DFT results

Crystal & Symmetry & Case & Method & Remark & Result \\
\hline
PdB & #129 & - & DFT-PBEsol & doubtful: the k-mesh, or the interpolation on it, may be too coarse & density of states within about 0.2 eV of the Fermi level 0.252 states/eV per atom; mean Fermi velocity 4.634 10⁵ m/s \\
Si2Ge3C & #44 & - & TPSS & - & density of states within about 0.2 eV of the Fermi level 0.039 states/eV per atom \\
Al3CuRu2 & #65 & - & DFT (LDA) & - & density of states within about 0.2 eV of the Fermi level 0.322 states/eV per atom \\
ZnGaPdLa & #160 & - & optB88-vdW & - & density of states within about 0.2 eV of the Fermi level 0.885 states/eV per atom; mean Fermi velocity 3.761 10⁵ m/s \\
Pd5AgS & P4/mmm & on the lattice of Pd5AgSe & r²SCAN+rVV10 & doubtful & density of states within about 0.2 eV of the Fermi level 0.537 states/eV per atom \\
LuY3B4 & #8 & (001) plane strained biaxially by +1.6% & DFT (LDA) & - & density of states within about 0.2 eV of the Fermi level 0.669 states/eV per atom \\
Al3VZr2 & #166 & uniaxial [0001] strain of -1.2% & DFT-HSE06 & - & density of states within about 0.2 eV of the Fermi level 0.411 states/eV per atom; spin polarisation near the Fermi level 12.79 %; largest spin moment on one atom 1.983 μB \\
W2N & P63/mmc & +1.6% biaxial strain in the (0001) plane, other dimensions held & BLYP & - & density of states within about 0.2 eV of the Fermi level 0.750 states/eV per atom; energy relative to the unstrained cell 14.48 meV/atom; mean in-plane stress, positive in tension 10.98 GPa \\